DFT results

| Crystal | Space group | Case | Theory | Remark | Result |
|---|---|---|---|---|---|
| Na2YScTe4 | P2/m | - | r²SCAN-L | doubtful | conduction-band effective mass 0.64 mₑ |
| Ca2GeS4 | P21/m | - | PBEsol | - | mean atomic volume 22.2 Å³ per atom |
| GaAl4BP6 | Cm | +3% uniaxial strain along [010] | r²SCAN50 | - | computed lowest direct bandgap 3.923 eV |
| Zr2Cr2CN3 | Imm2 | spins alternating (001) planes | r²SCAN | doubtful: it includes the strain energy of another functional's geometry | energy difference ΔE relative to the ferromagnetically initialised solution -54.24 meV per Cr atom |